formula	space group	case	functional	remark	result
4H-SiC	-	Mn_Si, 4H polytype, quasi-cubic (k) Si site, charge -2, 5 unpaired electrons, no free-carrier scattering, 1e20 defects/cm³, averaged over directions	r²SCAN + T-matrix and Boltzmann transport	this method missed its lab check on dopants that give free carriers; the defect's scattering is probably a little low; leaves out scattering by the defect's spin or reorientation	relative lowering of the 300 K lattice thermal conductivity 51 %; increase in inverse thermal conductivity at 300 K 2.4 m K/kW
amorphous SiO2 surface bearing 4.1 OH groups per nm²	-	reaction O-H* + HfCp(NMe2)3 → O-Hf(C5H5)(NMe2)2* + HNMe2 (HfCp(NMe2)3 = (cyclopentadienyl)tris(dimethylamido)hafnium) at a full inhibitor layer of benzotriazole (bound by benzotriazole + OH* → C6H4N3* + H2O; 2.1 per nm²), less one molecule per cell,, 1.45 nm² cell	HSE06-D3(BJ)//r²SCAN+rVV10	not checked against measurements; one patch of a glass that a learned potential made; the reference layer relaxed to a lower form; the slab has a lower form	reaction energy to the adsorbed products, relative to the separated reactants -1.61 eV; reaction energy to the fully separated products, referenced to the separated reactants -1.46 eV
Mo2N	I41/amd	free-standing 0.8 nm diameter [100] nanowire, 18 atoms per repeat, as Mo12N6	RPBE on rescaled r²SCAN geometries	partly reconstructed from the ideal cut	N(E_F) 0.521 states/(eV atom)
a single Rh adatom at an A step (with a square microfacet), with Co in every second site of its edge, of Rh(111)	-	-	transition-state theory on RPBE with PBEsol's prefactor	the same calculation in r2SCAN+rVV10 missed its lab check on barriers; the added element's arrangement is assumed	jump rate per path parallel to the step at its foot, 25 °C 1.3 s⁻¹; jump rate per path parallel to the step at its foot, 100 °C 450 s⁻¹; jump rate per path parallel to the step at its foot, 250 °C 370000 s⁻¹; jump rate per path parallel to the step at its foot, 400 °C 1.5e+07 s⁻¹
surface reaction CH3NCH2_ads → CH3N_ads + CH2_ads at the Ni/Si-terminated (111) surface of NiSi	-	-	rev-vdW-DF2	not checked against measurements	surface reaction energy ΔE, each adsorbate in its own cell -0.25 eV
monoclinic HfO2(010) sandwiched between TiN(001) electrodes with an excess of 7.5 O atoms/nm²	-	O atom (bonded to 2 Ti at 1.93 to 2.14 Å and 2 Hf at 2.13 to 2.46 Å; 4.6 Å from the defect's centre; 1.9 Å into the monoclinic HfO2(010) from the electrode's outer plane) at an O vacancy (2.1 Å into the monoclinic HfO2(010) from the electrode's outer plane) in a stack	LAK ΔSCF on r²SCAN geometries	atoms' shifts narrowly missed their lab check; one small model of the interface; includes a wider rearrangement of the stack; the oxide's binding energies are probably too high	O 1s binding energy relative to the Fermi level, calibrated to one measured line 530.31 eV
the reaction Ti(C2H5)Br3* + H* → TiBr3* + C2H6* on Al-terminated Al3Ti(110)	-	-	optB88-vdW//rev-vdW-DF2	this method puts whole depositions too far uphill; the program warned about an electronic state	surface reaction energy ΔE, each adsorbate in its own cell -0.32 eV
reaction IrF6(g) + 3 chd(g) → Ir(s) + 3 C6H6(g) + 6 HF(g)	-	chd: 1,3-cyclohexadiene	CCSD(T) with measured sublimation enthalpies	-	298 K reaction enthalpy -8.56 eV
gas-phase dissociative electron attachment e⁻ + SiMe2(NH2)2 → SiMe(NH2)2 + CH3⁻	-	-	CCSD(T)//ωB97X-D3(BJ)	not checked against measurements	E_th (thermochemical, 0 K) 3.91 eV
Si(110) with a full top-site H termination (one H per top Si atom) after adsorbing 3.2 H per nm²	-	1.25 nm² cell	r²SCAN+rVV10	a rebuilt layer, which a real surface needn't reach; from a provisional projection	mean ICOHP of the intact Si–Si back bonds before modification, for surface Si bonded to 1 H of the added atoms -5.54 eV; ⟨ICOHP⟩ of intact Si–Si backbonds, after modification, surface Si with 1 added H -5.59 eV
sodium and aluminum co-doped ZnO, hexagonal BN-like polymorph with planarity enforced, 16.7% and 16.7% of cation sites respectively	-	stress-free, one quasi-random Zn32Na8Al8O48 cell	HSE06 on r²SCAN+rVV10 geometries	this method missed its lab check	theoretical band gap (counting any defect levels) 2.63 eV
bare Cu(111)	-	trimethylamine adsorbed, 0.88 nm² cell	transition-state theory on r²SCAN+rVV10	-	Arrhenius parameter E_a of molecular desorption at 250 °C 0.93 eV; log10 of the pre-exponential factor for molecular desorption in s⁻¹ at 250 °C 16.6; common logarithm of k_des in s⁻¹ for the molecularly adsorbed species leaving intact at 150 °C 5.5; common logarithm of k_des in s⁻¹ for the molecularly adsorbed species leaving intact at 250 °C 7.6; common logarithm of k_des in s⁻¹ for the molecularly adsorbed species leaving intact at 350 °C 9.0; common logarithm of k_des in s⁻¹ for the molecularly adsorbed species leaving intact at 450 °C 10.0
HfO2 in the polar orthorhombic phase (space group Pca2_1, No. 29) with uncompensated V_O on 3.12% of O sites	-	clamped to the polar phase's (001) plane at 0% biaxial strain, in its own lowest orientation, Hf32O62 cell	r²SCAN+rVV10	-	volume per cation site 32.95 Å3; σ_∥ (mean in-plane stress, tensile positive) 0.0 GPa
gaseous HfCl(OH)⁺	-	doublet, cation of: chloro(hydroxo)hafnium	ωB97X-D3(BJ)	-	net atomic charge of hafnium in the Hirshfeld scheme 1.11 e; net atomic charge of chlorine in the Hirshfeld scheme -0.05 e; sum of Hirshfeld atomic charges over the OH ligand -0.06 e; unpaired spin population on hafnium from Hirshfeld analysis 0.97; unpaired spin population on chlorine from Hirshfeld analysis 0.02; Hirshfeld ρ_s(OH ligand) 0.01
second intermediate in the aqueous cleavage of the Si-O bond of Si(OH)2F-OSiH3 (a cluster model of SiO2) by HF with H3PO4	-	3 further explicit waters, etchant at 1 mol/L, its parts already together, associative path; at this point: adduct	ωB97M-V/SMD//B3LYP-D4	-	Wiberg bond order between the central Si and the leaving O 0.38; IAO charge on the central Si atom 1.98 e; q_IAO(leaving O) -0.85 e
substitutional Cl on the Se site in freestanding 2H-WSe2 monolayer	-	-	DFT-HSE06	-	stable charge state at midgap Fermi level 1 e; most positive stable charge state 1 e; minimum stable charge state 0.00 e
amorphous oxide of Ga and Zn in the atomic ratio 1:1	-	Zn atom (bonded to 4 O; 2.62 Å from the defect) at an O vacancy (charge +2; the missing O was bonded to 1 Ga and 3 Zn; nearest metals Ga at 2.5 Å, Zn at 2.6 Å, Zn at 2.7 Å, Zn at 2.8 Å and Ga at 3.6 Å)	HSE06 on r²SCAN geometries	such values missed their lab check; a learned potential made the glass; includes a lasting rearrangement of the glass	⁶⁷Zn NMR quadrupolar coupling parameter C_Q -20.5 MHz
intermediate in the gas-phase exchange of ligands between ReCl5 and AlH3 to give ReHCl4 and AlH2Cl	-	triplet, with both the old and the new bonds, off the path	PBE0-D3(BJ)//ωB97X-D3(BJ)	not checked against measurements; strong spin-orbit coupling is left out	enthalpy relative to the separated reactants at 298 K -155.8 kJ/mol
c-BN	-	Ta_B, charge +2	DFT-PBEsol	from a small supercell, whose images affect the defect strongly	tantalum–nitrogen distance for the 4 closest nitrogen neighbors 1.85 angstrom; Ta–N stretching force constant for the 4 nearest N neighbors 34.6 eV/Å²
elementary step Ta(CH3)2Cl* + * → Ta(CH3)Cl* + CH3* on Si-terminated TaSi2(10-12)	-	-	RPBE//rev-vdW-DF2	this method puts whole depositions too far uphill; the surface itself rearranges	surface reaction energy ΔE, each adsorbate in its own cell -0.69 eV
wurtzite BeO	-	F_i	DD-RSH-CAM	the guest may have taken a host atom's site; this charge state isn't settled	minimum F–Be interatomic distance in charge state +3 1.69 angstrom; minimum F–Be interatomic distance in charge state +2 1.63 angstrom
the reaction CHCHCHCH* + O* → CHCHCHC* + OH* on Mo(110)	-	-	rev-vdW-DF2	-	transition-state C–H bond length for the bond being broken 1.57 angstrom; length of the forming H-O bond in the transition state 1.22 angstrom; magnitude of the imaginary vibrational wavenumber at the saddle point, slab kept rigid 1432 1/cm; Bader charge on the adsorbate in the transition state (net) -2.40 e; change in forward activation energy on including zero-point energy -0.10 eV
isolated neutral Tc–Ir atom pair	-	lowest electronic state found, relative to the separate atoms	scalar-relativistic PBE0	not checked against measurements; lacks spin-orbit coupling, which matters here	two-body interaction energy at 1.1 Å separation 141.5 eV; two-body interaction energy at 1.2 Å separation 84.30 eV; two-body interaction energy at 1.3 Å separation 48.97 eV; two-body interaction energy at 1.4 Å separation 27.34 eV; two-body interaction energy at 1.5 Å separation 14.22 eV; two-body interaction energy at 1.6 Å separation 6.393 eV
aqueous-phase conversion of [TeOF3(OH)2]⁻ to [TeO2F3(OH)]²⁻ with release of H⁺	-	-	ωB97M-V/SMD//B3LYP-D4 with 12 explicit outer waters	this method missed its lab check; the method's mean absolute error on like measurements is 1.6 log units	acidity constant pK_a at 25 °C 6.1; ΔG°_rxn(25 °C) 35.0 kJ/mol